Q: What does r2SCAN meta-GGA give for KBaLaI6 (Fdd2, #43)?
A: The magnetic moment is 0.00 μB/atom.

Q: What does r2SCAN+U give for Y2BeNiO6 (Fm-3m, #225)?
A: The magnetic moment is 0.00 μB/atom.

Task: estimate the HSE06 hybrid DFT result for B3O4NH2 (C2, #5).
Answer: magnetic moment 0.00 μB/atom

Q: What does r2SCAN+U give for Sr3CoO5 (I4/mcm, #140)?
A: The magnetic moment is 0.00 μB/atom.

Task: estimate the r2SCAN+rVV10 result for CsCa2Br5 (I4/mcm, #140).
Answer: magnetic moment 0.00 μB/atom

Q: What does DFT (PBE) give for SiO2 (Aea2, #41)?
A: The magnetic moment is 0.00 μB/atom.

Task: estimate the r2SCAN meta-GGA result for K3Nb3V2O14 (P-3m1, #164).
Answer: magnetic moment 0.00 μB/atom

Task: estimate the r2SCAN meta-GGA result for Ir2Cu5Al8 (P4/mmm, #123).
Answer: magnetic moment 0.00 μB/atom

Task: estimate the r2SCAN meta-GGA result for PrCo9Si2 (I4_1/amd, #141) (remark: 4f moments left out).
Answer: magnetic moment 1.07 μB/atom

Task: estimate the DFT (PBE) result for barium monoferrite (BaFe2S4).
Answer: magnetic moment 0.00 μB/atom

Task: estimate the r2SCAN+rVV10 result for Ba2CdPb (Fm-3m, #225).
Answer: magnetic moment 0.00 μB/atom

Q: What does r2SCAN meta-GGA give for Ga12O17 (P6_3/mmc, #194)?
A: The magnetic moment is 0.00 μB/atom.

Task: estimate the r2SCAN+rVV10 result for N2O4 (P2_1/c, #14).
Answer: magnetic moment 0.00 μB/atom

Q: What does r2SCAN+rVV10 give for Sr3La2Hf3O12 (P1, #1)?
A: The magnetic moment is 0.00 μB/atom.

Task: estimate the r2SCAN meta-GGA result for MgSnN2 (P4_12_12, #92).
Answer: magnetic moment 0.00 μB/atom

Q: What does r2SCAN meta-GGA give for ZrFe2P2 (Pnma, #62)?
A: The magnetic moment is 0.00 μB/atom.